First-principles data

## C dangling bond with three Si neighbors and an added Br atom near the polar 4H-SiC/SiO2 interface, 4H-SiC(000-1) C-face/SiO2, interface no. 2, 0.9 Å on the semiconductor side
HSE06 results
remark: one site in one model; its depth differs with its charge
total spin magnetic moment (q = +1): 1 μ_B
nearest-neighbor distance of the Br atom, to C, charge state +1: 1.913 Å
intrinsic atomic orbital charge, Br atom, q = +1: 0.26 e
Hirshfeld spin moment of the O atom carrying the most spin, charge state +1: 0.17 μ_B

## a Si vacancy near the interface of HfSiO4 on Si(001), 8.6 Å into the Si from interface 1, the upper (001) face of Si against HfSiO4, at a site bonded to 4 Si
HSE06 results
remark: one site in one model
total spin magnetic moment (q = 0): 0.00 μ_B
d_min(Si–Si) across the vacancy, q = 0: 2.90 Å

## N on Si's site with added H near the interface of nitrided SiO2 on Si(001), 2.6 Å into the Si from interface 1
HSE06 results
remark: one site in one model
total spin magnetic moment (q = -1): 1 μ_B
Hirshfeld spin moment of the Si atom carrying the most spin, charge state -1: 0.37 μ_B

## Li interstitial near the amorphous Al2O3/amorphous InGa3Zn2O8 interface, 0.6 Å into the amorphous Al2O3 from interface 2, bonded to 1 Al + 5 O at charge +1
HSE06 results
remark: one site in one model
total spin magnetic moment (q = +1): 0.00 μ_B
nearest-neighbor distance of the Li atom, to O, charge state +1: 1.842 Å
intrinsic atomic orbital charge, Li atom, q = +1: 0.83 e

## V_O near the orthorhombic HfO2(100)/amorphous SiO2 interface, site 4.5 Å deep in the orthorhombic HfO2 layer from interface 2, bound to 3 Hf atoms
HSE06 results
remark: one site in one model
total spin magnetic moment (q = -2): 0.00 μ_B
d_min(Hf–Hf) across the vacancy, q = -2: 3.29 Å